First-principles data

MgAl2O4 (magnesium aluminum oxide) (space group #160) was studied in DFT-r2SCAN, where its net magnetic moment equals 0.00 μB/atom.

Within r2SCAN+rVV10, As1 Sc1 Se2 V1 (space group #160) (remark: the magnetic order is undecided) is found to have a net magnetic moment of 0.00 μB/atom.

Within DFT-r2SCAN, CrGe3 (space group Cmmm) is found to have a net magnetic moment of 0.01 μB/atom.

Within r2SCAN+rVV10, Bi2IrO5 (bismuth iridium oxide) (space group #71) is found to have a net magnetic moment of 0.00 μB/atom.

Within DFT-r2SCAN, Zr6SnSi2 (zirconium tin silicide) (space group #127) is found to have a net magnetic moment of 0.00 μB/atom.

Within r2SCAN+rVV10, Ni2TeS2 (space group Pmma) is found to have a net magnetic moment of 0.04 μB/atom.

Sr2CoSe4 (space group P21/c) was studied in DFT-r2SCAN (remark: the magnetic order is undecided), where its net magnetic moment equals 0.14 μB/atom.

AgZnGaSe3 (silver zinc gallium selenide) (space group #8) was studied in r2SCAN+rVV10, where its net magnetic moment equals 0.00 μB/atom.

Within r2SCAN+rVV10, CoHf2Se6 (cobalt hafnium selenide) (space group #162) is found to have a net magnetic moment of 0.00 μB/atom.

Ba1 Bi3 F4 I1 Te3 (space group #156) was studied in r2SCAN+rVV10, where its net magnetic moment equals 0.00 μB/atom.

Within DFT-r2SCAN, Ag2CrSi (silver chromium silicide) (space group #129) (remark: the magnetic order is undecided) is found to have a net magnetic moment of 0.06 μB/atom.

Within DFT-r2SCAN, MgZnBeO3 (magnesium zinc beryllium oxide) (space group #33) is found to have a net magnetic moment of 0.00 μB/atom.

Within r2SCAN+rVV10, BiAl2Se5 (space group R-3m) is found to have a net magnetic moment of 0.00 μB/atom.

Within DFT-r2SCAN, SrY2ZnO5 (space group Imm2) is found to have a net magnetic moment of 0.00 μB/atom.

Mn3Al2 (space group R3) was studied in DFT-r2SCAN, where its net magnetic moment equals 0.00 μB/atom.

Within DFT-r2SCAN, Sr2WO5 (strontium tungsten oxide) (space group #14) is found to have a net magnetic moment of 0.00 μB/atom.

Within DFT-r2SCAN, Ba3 Ge12 Ir12 K2 Na2 Sr1 (space group #99) is found to have a net magnetic moment of 0.00 μB/atom.

Within HSE06+D3, F4 O3 Te2 Zn1 (space group #31) is found to have a net magnetic moment of 0.00 μB/atom.

Cu2Mo2S5 (copper molybdenum sulfide) (space group #164) was studied in r2SCAN+rVV10, where its net magnetic moment equals 0.00 μB/atom.

Within r2SCAN+rVV10, Bi2Mg9Te6 (bismuth magnesium telluride) (space group #5) is found to have a net magnetic moment of 0.00 μB/atom.

Within r2SCAN+rVV10, CuNi4Se5 (copper nickel selenide) (space group #160) (remark: the magnetic order is undecided) is found to have a net magnetic moment of 0.00 μB/atom.

thiospinel ZnCo2S4 was studied in DFT-r2SCAN, where its net magnetic moment equals 0.00 μB/atom.

Within DFT-r2SCAN, Sc2Mn2CoGa (space group C2/m) is found to have a net magnetic moment of 1.08 μB/atom.

Mn2CdSn intermetallic (space group #139) was studied in r2SCAN+rVV10, where its net magnetic moment equals 0.00 μB/atom.